Relaxed structures from a DFT study of B on Ga's site next to Mn on Ga's site in GaN (P63mc)

They can include metastable forms and reference structures, such as a clean host or a free molecule. Learned potentials proposed many of the starting structures, and made any amorphous part.

A periodic cell (BGa148MnN150, charge +1, net moment 3 μB), relaxed in r2SCAN:
300
Lattice="15.919 0 0 -7.9595 13.7863 0 0 0 15.5531" pbc="T T T"
Ga -0.112 1.831 0.014
Ga 3.155 1.84 0.002
Ga 6.383 1.837 0
Ga 9.627 1.843 0.007
B 12.73 1.788 0.015
Ga 11.159 4.534 0.014
Ga 1.586 4.623 0.01
Ga 4.771 4.594 0
Ga 7.962 4.591 0.002
Ga 9.563 7.337 0
Ga -3.185 7.352 0.011
Ga 0.022 7.375 0.005
Ga 3.193 7.36 0.001
Ga 6.376 7.351 0
Ga -4.778 10.114 0.002
Ga -1.588 10.121 0.003
Ga 1.61 10.138 0
Ga 4.78 10.108 0.002
Ga 7.953 10.122 -0.001
Ga -6.388 12.877 0.003
Ga -3.188 12.874 0.002
Ga 0.011 12.877 0.003
Ga 3.233 12.915 0.006
Ga 6.317 12.903 0.007
N 12.729 1.811 1.68
N -1.605 4.591 1.831
N -0.016 1.838 1.948
N 1.585 4.6 1.95
N 11.14 4.585 1.948
N 3.173 1.838 1.952
N 6.368 1.836 1.951
N 9.555 1.837 1.95
N 4.771 4.593 1.952
N 7.958 4.593 1.951
N 6.371 7.349 1.953
N 9.558 7.346 1.95
N -3.185 7.355 1.952
N 0.005 7.359 1.951
N 3.185 7.352 1.953
N -4.776 10.111 1.953
N -1.592 10.113 1.954
N 1.595 10.114 1.952
N 4.778 10.104 1.953
N 7.961 10.109 1.951
N -6.373 12.869 1.952
N -3.187 12.869 1.953
N 0 12.867 1.953
N 3.188 12.861 1.95
N 6.362 12.86 1.951
Ga 11.164 0.922 2.528
Ga 14.289 0.92 2.53
Ga 12.713 3.607 2.496
Ga 1.584 0.916 2.59
Ga 4.772 0.92 2.591
Ga 7.961 0.918 2.589
Ga 0.012 3.666 2.571
Ga 3.184 3.674 2.594
Ga 6.365 3.674 2.593
Ga 9.541 3.67 2.593
Ga 1.597 6.441 2.598
Ga 4.778 6.433 2.594
Ga 7.961 6.431 2.594
Ga 11.145 6.427 2.592
Ga -1.59 6.454 2.566
Ga -3.185 9.2 2.595
Ga 0.003 9.203 2.595
Ga 3.185 9.192 2.595
Ga 6.37 9.188 2.594
Ga 9.552 9.188 2.591
Ga 4.774 11.938 2.594
Ga 7.956 11.947 2.591
Ga -4.779 11.95 2.594
Ga -1.593 11.953 2.594
Ga 1.593 11.952 2.591
N 1.584 0.921 4.541
N 4.772 0.921 4.544
N 7.96 0.919 4.542
N 11.157 0.926 4.496
N 14.309 0.923 4.495
N -0.01 3.681 4.514
N 3.178 3.676 4.545
N 6.366 3.676 4.545
N 9.551 3.675 4.539
N 12.743 3.657 4.464
N -1.593 6.42 4.515
N 1.591 6.433 4.546
N 4.775 6.432 4.546
N 7.962 6.431 4.546
N 11.146 6.428 4.539
N -3.183 9.189 4.546
N -0.001 9.19 4.546
N 3.183 9.19 4.547
N 6.368 9.189 4.546
N 9.552 9.187 4.544
N -4.779 11.948 4.546
N -1.593 11.949 4.547
N 4.775 11.944 4.542
N 7.957 11.948 4.543
N 1.592 11.95 4.543
Ga -0.015 1.835 5.16
Ga 3.179 1.837 5.186
Ga 6.368 1.837 5.185
Ga 9.559 1.833 5.167
Ga 12.734 1.834 5.169
Ga -1.602 4.586 5.162
Ga 1.587 4.595 5.181
Ga 4.774 4.594 5.186
Ga 7.959 4.593 5.187
Ga 11.151 4.585 5.157
Ga -3.184 7.349 5.178
Ga 9.553 7.349 5.186
Ga -0.002 7.351 5.179
Ga 3.186 7.353 5.187
Ga 6.369 7.351 5.186
Ga -4.778 10.11 5.186
Ga -1.593 10.112 5.187
Ga 1.593 10.112 5.187
Ga 4.776 10.108 5.188
Ga 7.959 10.109 5.185
Ga -6.372 12.867 5.186
Ga -3.186 12.868 5.186
Ga 0 12.868 5.185
Ga 3.186 12.873 5.167
Ga 6.363 12.871 5.168
N -0.008 1.84 7.119
N 3.179 1.837 7.14
N 6.367 1.837 7.139
N 9.555 1.836 7.124
N 12.735 1.84 7.121
N -1.597 4.592 7.117
N 1.583 4.592 7.136
N 4.773 4.593 7.14
N 7.963 4.592 7.141
N 11.149 4.59 7.117
N -3.182 7.349 7.133
N 9.555 7.349 7.14
N -0.005 7.35 7.134
N 3.182 7.351 7.14
N 6.369 7.351 7.139
N -4.776 10.109 7.14
N -1.593 10.11 7.14
N 1.591 10.111 7.14
N 4.776 10.112 7.141
N 7.96 10.11 7.14
N -6.371 12.869 7.14
N -3.186 12.868 7.139
N 0.001 12.868 7.14
N 3.185 12.871 7.125
N 6.366 12.871 7.125
Ga 1.584 0.922 7.776
Ga 4.774 0.919 7.778
Ga 7.963 0.921 7.776
Ga 11.142 0.918 7.768
Ga 14.326 0.918 7.767
Ga -0.009 3.672 7.774
Ga 3.18 3.675 7.777
Ga 6.367 3.674 7.778
Ga 9.557 3.671 7.773
Ga 12.733 3.675 7.768
Ga -1.593 6.429 7.774
Ga 1.589 6.433 7.775
Ga 4.776 6.432 7.777
Ga 7.961 6.431 7.778
Ga 11.146 6.426 7.773
Ga -3.184 9.189 7.776
Ga -0.001 9.192 7.776
Ga 3.183 9.192 7.777
Ga 6.368 9.19 7.778
Ga 9.551 9.19 7.779
Ga -4.778 11.949 7.778
Ga 7.954 11.95 7.777
Ga -1.592 11.95 7.777
Ga 1.595 11.952 7.776
Ga 4.775 11.953 7.775
N 1.579 0.925 9.737
N 4.772 0.922 9.734
N 7.966 0.923 9.735
N 11.145 0.919 9.721
N 14.325 0.92 9.723
N -0.011 3.674 9.74
N 3.177 3.677 9.734
N 6.367 3.675 9.733
N 9.56 3.672 9.737
N 12.735 3.675 9.723
N -1.592 6.427 9.735
N 1.589 6.432 9.733
N 4.776 6.433 9.732
N 7.963 6.431 9.733
N 11.148 6.424 9.736
N -3.184 9.188 9.733
N 0.001 9.191 9.733
N 3.184 9.192 9.731
N 6.369 9.191 9.732
N 9.552 9.189 9.734
N -4.779 11.95 9.733
N -1.592 11.95 9.732
N 1.598 11.954 9.734
N 4.775 11.955 9.735
N 7.952 11.952 9.735
Ga -0.015 1.834 10.383
Ga 3.178 1.837 10.371
Ga 6.369 1.837 10.371
Ga 9.561 1.832 10.382
Ga 12.733 1.835 10.351
Ga -1.605 4.592 10.373
Ga 1.586 4.595 10.367
Ga 4.775 4.595 10.368
Ga 7.962 4.592 10.366
Ga 11.151 4.587 10.381
Ga 9.554 7.35 10.37
Ga -3.183 7.352 10.371
Ga -0.001 7.355 10.368
Ga 3.185 7.354 10.366
Ga 6.369 7.352 10.368
Ga -4.777 10.111 10.369
Ga -1.592 10.112 10.368
Ga 1.594 10.115 10.369
Ga 4.777 10.112 10.366
Ga 7.959 10.111 10.371
Ga -6.372 12.868 10.37
Ga -3.185 12.869 10.37
Ga 0.002 12.869 10.369
Ga 3.186 12.877 10.381
Ga 6.365 12.875 10.381
N 3.171 1.837 12.329
N 6.372 1.835 12.328
N 9.577 1.828 12.348
N 12.734 1.837 12.295
N 1.577 4.595 12.334
N 4.771 4.593 12.325
N 7.965 4.59 12.323
N 9.563 7.345 12.329
N -3.177 7.35 12.335
N -0.002 7.354 12.331
N 3.185 7.353 12.322
N 6.372 7.35 12.323
N -4.775 10.112 12.325
N -1.591 10.114 12.324
N 1.596 10.12 12.325
N 4.778 10.112 12.32
N 7.961 10.115 12.328
N -6.374 12.873 12.326
N -3.186 12.87 12.325
N 0.002 12.87 12.324
N 3.191 12.891 12.345
N 6.362 12.89 12.345
N -0.034 1.838 12.36
N -1.618 4.589 12.352
N 11.167 4.574 12.356
Ga -0.015 3.682 12.942
Ga 1.575 0.921 12.967
Ga 4.773 0.921 12.962
Ga 7.97 0.919 12.966
Ga 11.186 0.939 13.016
Ga 14.274 0.934 13.017
Ga 12.736 3.617 12.998
Ga 3.179 3.675 12.959
Ga 6.367 3.674 12.959
Ga 9.551 3.67 12.962
Ga -1.588 6.436 12.96
Ga 1.596 6.441 12.959
Ga 4.778 6.434 12.96
Ga 7.963 6.43 12.96
Ga 11.152 6.423 12.966
Ga -3.182 9.196 12.96
Ga 0.003 9.203 12.96
Ga 3.186 9.195 12.959
Ga 6.369 9.19 12.96
Ga 9.553 9.19 12.962
Ga 4.775 11.945 12.963
Ga -4.78 11.952 12.96
Ga -1.591 11.954 12.96
Ga 1.599 11.962 12.965
Ga 7.952 11.956 12.966
N 1.518 0.946 14.923
N 4.765 0.93 14.918
N 8.009 0.931 14.921
N -0.081 3.712 14.946
N 3.154 3.68 14.915
N 6.367 3.675 14.914
N 9.565 3.671 14.913
N 1.594 6.442 14.913
N 4.778 6.432 14.915
N 7.97 6.427 14.913
N 11.177 6.382 14.922
N -3.177 9.184 14.916
N 0.01 9.21 14.915
N 3.186 9.195 14.913
N 6.371 9.189 14.914
N 9.554 9.186 14.917
N 4.774 11.94 14.912
N -4.788 11.958 14.916
N -1.588 11.96 14.916
N 1.624 11.993 14.919
N 7.927 11.983 14.92
N 11.374 1.041 15.006
N 14.086 1.028 15.007
N 12.786 3.365 15.046
N -1.563 6.39 14.95
Mn -1.662 4.542 15.51

A periodic cell (BGa148MnN150, net moment 4 μB), relaxed in r2SCAN:
300
Lattice="15.919 0 0 -7.9595 13.7863 0 0 0 15.5531" pbc="T T T"
Ga 6.383 1.837 -0.001
Ga 9.626 1.842 0.007
B 12.717 1.809 0.003
Ga 11.178 4.509 0.019
Ga 7.966 4.589 0.003
Ga -3.167 7.345 0.015
Ga 6.378 7.35 0.001
Ga 9.574 7.329 0.002
Ga 0.02 7.371 0.008
Ga 3.191 7.354 -0.001
Ga -4.776 10.112 0.003
Ga -1.587 10.116 0.003
Ga 1.611 10.137 0.001
Ga 4.781 10.109 0.002
Ga 7.956 10.121 -0.001
Ga -6.386 12.878 0.001
Ga -3.188 12.872 0.001
Ga 0.012 12.875 0.004
Ga 3.233 12.916 0.006
Ga 6.319 12.916 0.003
N 12.722 1.822 1.686
N 3.171 1.84 1.947
N -0.021 1.851 1.936
N -1.648 4.619 1.945
N 1.575 4.6 1.939
N 6.36 12.865 1.949
N 6.365 1.837 1.951
N 9.551 1.837 1.952
N 4.767 4.594 1.952
N 7.952 4.593 1.955
N 11.129 4.586 1.958
N 9.555 7.348 1.954
N -3.192 7.364 1.961
N -0.002 7.361 1.959
N 3.183 7.353 1.953
N 6.369 7.351 1.954
N -4.779 10.116 1.956
N -1.594 10.115 1.956
N 1.594 10.116 1.954
N 4.777 10.106 1.954
N 7.959 10.112 1.952
N -6.375 12.873 1.952
N -3.189 12.87 1.954
N -0.002 12.868 1.955
N 3.186 12.863 1.952
Ga 11.169 0.929 2.526
Ga 14.286 0.935 2.516
Ga 12.717 3.629 2.522
Ga 1.571 0.929 2.579
Ga 4.767 0.923 2.587
Ga 7.96 0.919 2.589
Ga -0.028 3.692 2.562
Ga 3.168 3.679 2.584
Ga 6.36 3.675 2.592
Ga 9.539 3.672 2.595
Ga -1.603 6.444 2.592
Ga 1.587 6.436 2.59
Ga 4.774 6.433 2.591
Ga 7.961 6.431 2.594
Ga 11.146 6.426 2.592
Ga -3.188 9.199 2.597
Ga 0 9.198 2.595
Ga 3.183 9.191 2.593
Ga 6.369 9.189 2.593
Ga 9.551 9.189 2.591
Ga 4.774 11.943 2.591
Ga -4.783 11.955 2.592
Ga -1.595 11.953 2.594
Ga 1.593 11.953 2.591
Ga 7.953 11.952 2.587
N 1.58 0.923 4.534
N 4.77 0.922 4.542
N 7.958 0.919 4.543
N 11.153 0.925 4.498
N 14.306 0.927 4.491
N -0.013 3.684 4.52
N 3.174 3.679 4.539
N 6.363 3.676 4.546
N 9.544 3.675 4.544
N 12.726 3.654 4.498
N -1.597 6.438 4.547
N 1.588 6.435 4.544
N 4.774 6.434 4.545
N 7.959 6.432 4.548
N 11.143 6.43 4.546
N -0.001 9.195 4.549
N 3.182 9.192 4.547
N 6.367 9.19 4.547
N 9.55 9.189 4.546
N 4.773 11.945 4.541
N 7.955 11.95 4.541
N -4.781 11.952 4.546
N -1.595 11.951 4.548
N 1.59 11.951 4.544
N -3.187 9.194 4.55
Ga -0.019 1.842 5.154
Ga 3.174 1.84 5.177
Ga 6.365 1.838 5.183
Ga 9.557 1.834 5.167
Ga 12.73 1.835 5.174
Ga -1.609 4.591 5.158
Ga 1.58 4.595 5.177
Ga 4.769 4.594 5.181
Ga 7.956 4.593 5.188
Ga 11.144 4.586 5.167
Ga 9.552 7.35 5.187
Ga -3.188 7.354 5.188
Ga -0.004 7.354 5.184
Ga 3.182 7.353 5.183
Ga 6.367 7.352 5.185
Ga -4.78 10.113 5.187
Ga -1.594 10.113 5.188
Ga 1.592 10.114 5.186
Ga 4.775 10.11 5.186
Ga 7.958 10.112 5.184
Ga -6.375 12.872 5.18
Ga -3.188 12.87 5.184
Ga -0.002 12.869 5.185
Ga 3.185 12.875 5.166
Ga 6.362 12.876 5.162
N -0.008 1.839 7.116
N 3.179 1.837 7.133
N 6.367 1.837 7.139
N 9.554 1.836 7.126
N 12.732 1.837 7.126
N -1.599 4.593 7.12
N 1.584 4.593 7.133
N 4.773 4.594 7.136
N 7.961 4.592 7.143
N 11.144 4.592 7.127
N -3.186 7.351 7.143
N -0.003 7.353 7.139
N 3.183 7.353 7.137
N 6.369 7.351 7.14
N 9.554 7.35 7.143
N -4.777 10.11 7.141
N -1.594 10.111 7.142
N 1.592 10.112 7.14
N 4.776 10.112 7.14
N 7.96 10.111 7.139
N -6.372 12.869 7.136
N -3.186 12.868 7.139
N 0 12.868 7.14
N 3.184 12.87 7.125
N 6.366 12.87 7.121
Ga 1.583 0.922 7.769
Ga 4.772 0.92 7.776
Ga 7.963 0.921 7.777
Ga 11.141 0.917 7.771
Ga 14.325 0.918 7.765
Ga -0.011 3.674 7.771
Ga 3.18 3.675 7.771
Ga 6.366 3.675 7.777
Ga 9.556 3.671 7.778
Ga 12.734 3.675 7.769
Ga -1.594 6.428 7.775
Ga 1.59 6.433 7.772
Ga 4.775 6.432 7.776
Ga 7.961 6.432 7.78
Ga 11.144 6.426 7.781
Ga -3.185 9.19 7.781
Ga 0 9.192 7.779
Ga 3.184 9.191 7.777
Ga 6.368 9.191 7.778
Ga 9.551 9.189 7.781
Ga -4.779 11.95 7.777
Ga -1.593 11.95 7.779
Ga 1.595 11.952 7.777
Ga 4.775 11.954 7.774
Ga 7.954 11.951 7.774
N 1.584 0.921 9.727
N 4.774 0.92 9.732
N 7.966 0.922 9.735
N 11.143 0.917 9.722
N 14.325 0.915 9.716
N -0.008 3.672 9.733
N 3.184 3.674 9.725
N 6.37 3.675 9.732
N 9.561 3.671 9.74
N 12.737 3.673 9.722
N -1.59 6.425 9.735
N 1.593 6.435 9.726
N 4.778 6.432 9.73
N 7.965 6.431 9.735
N 11.149 6.422 9.742
N -3.182 9.187 9.736
N 0.002 9.192 9.733
N 3.185 9.192 9.731
N 6.37 9.19 9.732
N 9.553 9.187 9.736
N -4.777 11.948 9.732
N -1.591 11.949 9.733
N 7.954 11.95 9.733
N 1.598 11.952 9.734
N 4.776 11.953 9.734
Ga -0.013 1.83 10.374
Ga 3.178 1.837 10.368
Ga 6.37 1.836 10.372
Ga 9.563 1.831 10.385
Ga 12.736 1.834 10.352
Ga -1.602 4.589 10.383
Ga 1.591 4.595 10.358
Ga 4.776 4.593 10.367
Ga 7.965 4.591 10.37
Ga 11.157 4.583 10.39
Ga -3.179 7.348 10.377
Ga 9.558 7.347 10.376
Ga 0.002 7.352 10.368
Ga 3.186 7.352 10.367
Ga 6.371 7.351 10.37
Ga -4.774 10.109 10.373
Ga -1.59 10.11 10.372
Ga 1.595 10.113 10.371
Ga 4.778 10.112 10.367
Ga 7.961 10.111 10.372
Ga -6.37 12.868 10.369
Ga -3.185 12.867 10.371
Ga 0.002 12.868 10.371
Ga 3.187 12.876 10.383
Ga 6.366 12.875 10.381
N -0.028 1.821 12.333
N 3.174 1.835 12.324
N 6.374 1.834 12.328
N 9.578 1.826 12.349
N 12.736 1.829 12.288
N 1.595 4.599 12.307
N 4.779 4.592 12.322
N 7.969 4.589 12.324
N -3.172 7.346 12.335
N 6.376 7.349 12.324
N 9.568 7.341 12.333
N 0.005 7.354 12.323
N 3.19 7.354 12.321
N -4.772 10.108 12.327
N -1.589 10.111 12.326
N 1.598 10.118 12.326
N 4.781 10.11 12.321
N 7.964 10.112 12.328
N -6.37 12.866 12.323
N -3.184 12.867 12.324
N 0.003 12.868 12.325
N 3.192 12.887 12.345
N 6.364 12.884 12.343
N -1.609 4.58 12.351
N 11.174 4.568 12.358
Ga 0.01 3.668 12.938
Ga 1.575 0.918 12.964
Ga 4.773 0.92 12.962
Ga 7.972 0.918 12.968
Ga 11.19 0.938 13.017
Ga 14.28 0.936 13.013
Ga 12.747 3.605 13.023
Ga 3.182 3.676 12.957
Ga 6.372 3.674 12.962
Ga 9.559 3.67 12.969
Ga -1.577 6.428 12.976
Ga 1.597 6.435 12.957
Ga 4.781 6.432 12.961
Ga 7.968 6.428 12.964
Ga 11.162 6.414 12.975
Ga -3.179 9.188 12.966
Ga 0.006 9.196 12.964
Ga 3.188 9.192 12.961
Ga 6.372 9.189 12.962
Ga 9.557 9.186 12.966
Ga -4.778 11.949 12.962
Ga 4.778 11.945 12.965
Ga -1.59 11.951 12.963
Ga 1.601 11.959 12.967
Ga 7.955 11.955 12.966
N 1.53 0.931 14.918
N 4.769 0.926 14.917
N 8.007 0.928 14.922
N -0.004 3.676 14.863
N 3.175 3.68 14.91
N 6.371 3.675 14.914
N 9.559 3.67 14.917
N -1.556 6.44 14.938
N 1.599 6.441 14.91
N 4.783 6.433 14.914
N 7.973 6.427 14.916
N 11.184 6.373 14.93
N -3.18 9.187 14.92
N 0.016 9.214 14.918
N 3.189 9.194 14.914
N 6.373 9.189 14.914
N 9.555 9.182 14.92
N 4.776 11.94 14.913
N -4.786 11.954 14.917
N -1.587 11.958 14.917
N 1.625 11.991 14.921
N 7.928 11.98 14.92
N 11.363 1.028 15.005
N 14.089 1.03 15
N 12.736 3.338 15.033
Ga 3.154 1.841 15.547
Ga -0.1 1.863 15.541
Mn -1.667 4.553 15.518
Ga 1.571 4.6 15.536
Ga 4.773 4.592 15.551

A periodic cell (BGa148MnN150, charge -1, net moment 5 μB), relaxed in r2SCAN:
300
Lattice="15.919 0 0 -7.9595 13.7863 0 0 0 15.5531" pbc="T T T"
Ga 9.624 1.846 -0.001
Ga 11.183 4.499 0.002
Ga 4.78 4.592 0.001
Ga 7.963 4.59 0.003
Ga 3.18 7.352 -0.001
Ga 6.374 7.353 0.001
Ga -4.781 10.115 0.002
Ga 1.604 10.132 0
Ga 4.778 10.111 0.002
Ga 7.951 10.126 -0.001
Ga -6.385 12.875 0.003
Ga -3.189 12.87 0
Ga 0.01 12.873 0.002
Ga 3.227 12.913 0.005
Ga 6.314 12.932 -0.001
N 12.72 1.832 1.68
N -0.01 1.841 1.948
N 9.551 1.839 1.948
N 6.359 12.869 1.948
N 3.176 1.837 1.951
N 6.368 1.836 1.952
N -1.591 4.595 2.045
N 1.596 4.596 1.954
N 4.778 4.595 1.956
N 7.957 4.595 1.956
N 11.139 4.587 1.952
N 9.556 7.349 1.952
N -3.185 7.357 1.955
N 0 7.357 1.954
N 3.185 7.353 1.955
N 6.37 7.352 1.955
N -4.779 10.113 1.957
N -1.593 10.112 1.954
N 1.595 10.116 1.955
N 4.777 10.107 1.955
N 7.958 10.113 1.953
N -6.372 12.867 1.955
N -3.187 12.867 1.954
N -0.001 12.867 1.954
N 3.186 12.864 1.953
Ga 11.175 0.938 2.518
Ga 14.285 0.946 2.509
Ga 12.746 3.642 2.517
Ga 1.575 0.924 2.582
Ga 4.77 0.921 2.586
Ga 7.965 0.92 2.586
Ga -0.009 3.685 2.589
Ga 3.179 3.677 2.589
Ga 6.368 3.675 2.593
Ga 9.553 3.676 2.587
Ga -1.594 6.421 2.592
Ga 1.586 6.432 2.587
Ga 4.775 6.433 2.591
Ga 7.963 6.432 2.591
Ga 11.153 6.423 2.582
Ga -3.185 9.188 2.59
Ga 0 9.189 2.588
Ga 3.183 9.19 2.591
Ga 6.369 9.191 2.592
Ga 9.551 9.189 2.588
Ga -1.593 11.948 2.591
Ga 4.775 11.946 2.588
Ga -4.781 11.95 2.593
Ga 1.595 11.953 2.589
Ga 7.951 11.956 2.585
N 1.587 0.918 4.54
N 4.774 0.92 4.544
N 7.96 0.919 4.542
N 11.154 0.925 4.495
N 14.308 0.928 4.492
N 3.185 3.676 4.546
N 6.368 3.675 4.548
N 9.546 3.676 4.541
N 12.724 3.652 4.508
N 1.591 6.434 4.547
N 4.776 6.434 4.547
N 7.96 6.432 4.547
N 11.144 6.43 4.542
N -3.186 9.193 4.548
N 0.001 9.194 4.546
N 3.184 9.192 4.547
N 6.367 9.191 4.547
N 9.549 9.19 4.545
N -4.778 11.949 4.548
N -1.593 11.95 4.546
N 4.774 11.945 4.54
N 7.956 11.95 4.541
N 1.591 11.951 4.544
N 0.011 3.672 4.553
N -1.594 6.444 4.558
Ga -1.6 4.588 5.145
Ga -0.013 1.836 5.162
Ga 3.178 1.838 5.181
Ga 6.368 1.837 5.183
Ga 9.561 1.835 5.162
Ga 12.732 1.838 5.173
Ga 1.59 4.594 5.186
Ga 4.775 4.594 5.184
Ga 7.961 4.593 5.185
Ga 11.15 4.585 5.164
Ga 9.555 7.349 5.182
Ga -3.185 7.352 5.185
Ga -0.003 7.353 5.185
Ga 3.182 7.352 5.182
Ga 6.368 7.352 5.185
Ga -4.778 10.11 5.183
Ga -1.593 10.11 5.183
Ga 1.592 10.113 5.183
Ga 4.775 10.111 5.185
Ga 7.958 10.113 5.183
Ga -6.372 12.869 5.181
Ga -3.186 12.868 5.183
Ga 0 12.868 5.183
Ga 3.186 12.877 5.162
Ga 6.362 12.88 5.16
N -0.006 1.834 7.123
N 3.181 1.836 7.137
N 6.368 1.836 7.139
N 9.553 1.836 7.123
N 12.733 1.835 7.127
N -1.596 4.592 7.116
N 1.591 4.594 7.142
N 4.776 4.594 7.139
N 7.962 4.593 7.141
N 11.143 4.592 7.125
N -3.187 7.352 7.142
N 0 7.354 7.141
N 3.185 7.354 7.137
N 6.369 7.352 7.139
N 9.552 7.352 7.138
N -4.778 10.11 7.139
N -1.593 10.111 7.138
N 1.592 10.112 7.138
N 4.776 10.112 7.14
N 7.959 10.111 7.139
N -6.371 12.868 7.137
N -3.185 12.868 7.139
N 0 12.868 7.139
N 3.184 12.87 7.122
N 6.365 12.869 7.12
Ga 1.584 0.922 7.775
Ga 4.773 0.92 7.779
Ga 7.964 0.921 7.777
Ga 11.142 0.918 7.769
Ga 14.326 0.918 7.767
Ga -0.01 3.674 7.77
Ga 3.182 3.675 7.777
Ga 6.368 3.675 7.778
Ga 9.558 3.672 7.775
Ga 12.737 3.677 7.766
Ga -1.593 6.424 7.772
Ga 1.591 6.433 7.776
Ga 4.775 6.433 7.777
Ga 7.961 6.432 7.778
Ga 11.143 6.426 7.777
Ga -3.185 9.19 7.777
Ga -0.001 9.191 7.778
Ga 3.183 9.191 7.777
Ga 6.368 9.191 7.778
Ga 9.551 9.189 7.778
Ga -4.779 11.949 7.777
Ga -1.593 11.948 7.778
Ga 1.596 11.951 7.776
Ga 4.775 11.955 7.773
Ga 7.953 11.952 7.775
N 1.585 0.921 9.731
N 4.774 0.92 9.734
N 7.965 0.922 9.734
N 11.14 0.917 9.718
N 14.325 0.915 9.715
N -0.008 3.673 9.73
N 3.184 3.674 9.729
N 6.369 3.675 9.732
N 9.558 3.67 9.735
N 12.736 3.674 9.717
N -1.593 6.425 9.73
N 1.593 6.434 9.726
N 4.776 6.433 9.731
N 7.961 6.432 9.732
N 11.142 6.423 9.732
N -3.185 9.191 9.729
N 0 9.193 9.73
N 3.184 9.192 9.731
N 6.368 9.191 9.732
N 9.55 9.189 9.733
N -4.779 11.949 9.731
N -1.592 11.949 9.732
N 1.597 11.952 9.732
N 4.775 11.954 9.733
N 7.952 11.951 9.732
Ga -0.014 1.835 10.38
Ga 3.177 1.838 10.374
Ga 6.369 1.837 10.374
Ga 9.562 1.833 10.385
Ga 12.734 1.836 10.35
Ga -1.602 4.587 10.393
Ga 1.587 4.594 10.364
Ga 4.775 4.594 10.371
Ga 7.964 4.592 10.37
Ga 11.155 4.585 10.386
Ga -3.185 7.349 10.368
Ga 9.556 7.348 10.375
Ga -0.001 7.35 10.367
Ga 3.183 7.352 10.371
Ga 6.369 7.351 10.371
Ga -4.776 10.11 10.372
Ga -1.593 10.109 10.373
Ga 1.592 10.112 10.372
Ga 4.775 10.113 10.368
Ga 7.959 10.113 10.373
Ga -6.372 12.87 10.372
Ga -3.186 12.867 10.372
Ga 0.001 12.868 10.372
Ga 3.185 12.877 10.383
Ga 6.364 12.878 10.383
N -0.028 1.824 12.332
N 3.173 1.836 12.328
N 6.372 1.834 12.328
N 9.573 1.828 12.346
N 12.732 1.825 12.276
N 1.595 4.599 12.308
N 4.778 4.594 12.323
N 7.964 4.591 12.322
N 11.162 4.575 12.343
N 9.558 7.346 12.329
N -3.191 7.355 12.312
N 0.004 7.355 12.312
N 3.186 7.354 12.323
N 6.371 7.352 12.324
N -4.778 10.112 12.323
N -1.593 10.11 12.325
N 1.595 10.118 12.325
N 4.777 10.112 12.321
N 7.959 10.115 12.328
N -6.372 12.868 12.323
N -3.186 12.867 12.325
N 0.001 12.867 12.325
N 3.187 12.886 12.342
N 6.361 12.886 12.343
N -1.614 4.58 12.351
Ga 1.57 0.922 12.972
Ga 4.771 0.921 12.966
Ga 7.972 0.919 12.969
Ga 11.189 0.94 13.016
Ga 14.278 0.946 13.013
Ga 12.732 3.605 13.035
Ga 0.005 3.673 12.974
Ga 3.178 3.679 12.966
Ga 6.37 3.676 12.964
Ga 9.557 3.674 12.971
Ga -1.595 6.437 12.974
Ga 1.588 6.432 12.962
Ga 4.776 6.432 12.964
Ga 7.964 6.43 12.964
Ga 11.157 6.416 12.97
Ga -3.186 9.186 12.966
Ga 0.002 9.189 12.967
Ga 3.184 9.192 12.963
Ga 6.368 9.191 12.962
Ga 9.553 9.188 12.966
Ga -1.592 11.948 12.964
Ga 4.775 11.949 12.966
Ga -4.782 11.95 12.964
Ga 1.598 11.958 12.968
Ga 7.951 11.959 12.968
N 1.541 0.915 14.922
N 4.772 0.923 14.919
N 8.002 0.925 14.921
N 0.078 3.639 14.879
N 3.2 3.678 14.915
N 6.372 3.675 14.915
N 9.536 3.672 14.915
N 1.595 6.436 14.913
N 4.781 6.435 14.917
N 7.964 6.43 14.916
N 11.167 6.377 14.922
N -1.594 6.516 14.884
N -3.198 9.205 14.917
N 0.017 9.216 14.917
N 3.188 9.195 14.915
N 6.369 9.191 14.914
N 9.547 9.186 14.92
N 4.775 11.94 14.913
N -4.788 11.955 14.917
N -1.589 11.956 14.917
N 1.621 11.986 14.92
N 7.923 11.983 14.922
N 11.344 1.008 15
N 14.088 1.042 14.993
N 12.636 3.319 14.975
Ga 3.154 1.841 15.547
B 12.693 1.839 15.527
Ga -0.087 1.87 15.549
Mn -1.657 4.543 15.533
Ga 1.584 4.587 15.548
Ga -0.011 7.352 15.547
Ga 6.383 1.837 15.551
Ga -3.171 7.347 15.55
Ga 9.572 7.328 15.551
Ga -1.592 10.109 15.55
